DFT results

- RhCo3 (No. 187): GGA-PBEsol magnetization M 1.38 Bohr magnetons per atom
- NiCo2TiO6 (No. 146): optB88-vdW magnetization M 0.20 Bohr magnetons per atom
- Mn5GaAl4 (No. 123): r²SCAN+SOC magnetization M 1.61 Bohr magnetons per atom
- Fe3CoPdNi (No. 99): GGA-PBEsol magnetization M 1.84 Bohr magnetons per atom
- CeCoSb2 (No. 129), 90-degree spiral spin configuration: GGA-PBEsol magnetization M 0.00 Bohr magnetons per atom
- Y4FeRuCo2 (No. 6), -0.75% biaxial strain parallel to (010): r²SCAN magnetization M 0.37 Bohr magnetons per atom
- MnAs2O6 (No. 162), parallel spins: HSE magnetization M 0.56 Bohr magnetons per atom
- HfVF6 (No. 225): GGA-PBEsol magnetization M 0.38 Bohr magnetons per atom
- Pu2O2S (No. 164): HSE12s magnetization M 2.00 Bohr magnetons per atom
- FeNi6Ge (No. 123), uniaxial strain ε = -0.8% along [001]: GGA-PBEsol magnetization M 0.66 Bohr magnetons per atom
- Rh8FeCo (No. 65): GGA-PBEsol magnetization M 0.43 Bohr magnetons per atom
- Co2Ag (I4/mmm): r²SCAN+SOC magnetization M 1.19 Bohr magnetons per atom
- PrAlH6 (No. 166): PBEsol+D3 magnetization M 0.25 Bohr magnetons per atom
- YCuF6 (No. 166): LDA+U magnetization M 0.25 Bohr magnetons per atom
- HfCo6Sn (No. 123): GGA-PBEsol magnetization M 0.72 Bohr magnetons per atom
- HfMn2Ni9 (No. 123), uniaxial strain ε = +1.5% along [100]: r²SCAN magnetization M 0.94 Bohr magnetons per atom
- Sb4MnSe8 (No. 166), +1.6% biaxial strain parallel to (0001): r²SCAN magnetization M 0.31 Bohr magnetons per atom
- U2Ni3Al (No. 194), uniaxial strain ε = +1.6% along [11-20]: r²SCAN magnetization M 0.56 Bohr magnetons per atom
- Sr2RuMnO6 (No. 87): HSE (remark: not the ground state) magnetization M 0.62 Bohr magnetons per atom
- Co3PtCu (No. 160): EV93 magnetization M 1.09 Bohr magnetons per atom
- RuIr2Co (No. 47), ↑↑↓ spin order: r²SCAN magnetization M 0.12 Bohr magnetons per atom
- double perovskite Cs2NaSmCl6, 8 GPa: PBEsol+SOC magnetization M 0.50 Bohr magnetons per atom
- MgMnCl4 (P2/m): r²SCAN+rVV10 magnetization M 0.83 Bohr magnetons per atom
- MnH2 (No. 225): HSE magnetization M 1.04 Bohr magnetons per atom
- Fe2CoNiGe8 (Immm), -1.6% biaxial strain in the (010) plane: GGA-PBEsol magnetization M 0.10 Bohr magnetons per atom
- Hf2VTiO8 (No. 21): HSE magnetization M 0.08 Bohr magnetons per atom
- HfVSnS6 (No. 8): r²SCAN+D3(BJ) magnetization M 0.11 Bohr magnetons per atom
- Co2In (P63/mmc): GGA-PBEsol magnetization M 0.70 Bohr magnetons per atom
- Np2Te5 (No. 137): optB86b-vdW (remark: doubtful: the k-mesh, or the interpolation on it, may be too coarse) magnetization M 0.91 Bohr magnetons per atom
- Fe5Pt4Mn (No. 123): PBEsol+SOC magnetization M 1.90 Bohr magnetons per atom
- K2RuF6 (P-3m1): HSEsol magnetization M 0.22 Bohr magnetons per atom
- C5H13Cl3N2Mn (No. 4): optB88-vdW magnetization M 0.21 Bohr magnetons per atom